orthorhombic strontium stannate (#62), T = 300 K
functional: r2SCAN
median mean free path (MFP) of heat-conducting phonons: 27 nm
thermal-conductivity-weighted median phonon group velocity: 3.2 km/s
τ_median of heat-conducting phonons: 8.7 ps